Formula & Symmetry & Case & Method & Remark & Result \\
\hline
aqueous deprotonation reaction [Ta(OH)₄(H₂O)₂]⁺ → [TaO(OH)₃(H₂O)₂] + H⁺ & - & - & ωB97M-V/SMD//B3LYP-D4 with 12 explicit outer waters & this method missed its lab check; the method's mean absolute error on like measurements is 1.6 log units & acidity constant pK_a at 25 °C 3.4; standard reaction Gibbs energy at 25 °C 19.6 kJ mol⁻¹ \\
P-doped Cu(100) (one substitutional P in the topmost layer) & - & - & rev-vdW-DF2 & this method missed its lab check on pure metals & formation energy of substitutional P at the Cu site relative to PH₃(g) − 3/2 H₂(g) and Cu(s) -0.92 eV; E_segr from a like site at 5.4 Å depth to this site (negative if exothermic) -0.70 eV \\
diamond-cubic Ge & Fd-3m & Ti migration by the interstitial mechanism, path: the lowest for long-range travel, charge +1 & DFT-r2SCAN & this method missed its lab check & lowest principal value of the elastic dipole difference, saddle point minus orientation-averaged ground state (positive = expansive) 2.5 eV; middle eigenvalue of ΔP = P_saddle − ⟨P_ground state⟩, with ⟨ ⟩ the average over orientations (positive for lattice expansion) 5.2 eV; ΔP_max, largest principal elastic dipole of the transition state after subtracting the orientation-averaged ground-state dipole (positive for dilatation of the crystal) 7.1 eV \\
amorphous InGaZnO4 of low density (4.75 g/cm³) & - & O atom (bonded to 2 In and 2 Zn; 3.16 Å from the defect) at interstitial H (charge -1; as H on metal; nearest metals In at 1.9 Å, Zn at 1.9 Å, In at 2.3 Å, Ga at 3.1 Å and In at 3.3 Å) & DFT-r2SCAN & such values missed their lab check; a learned potential made the glass; usually not the lowest form at this charge; includes a lasting rearrangement of the glass & electric quadrupole coupling constant C_Q of the O-17 nucleus -3.12 MHz; EFG asymmetry parameter η 0.77 \\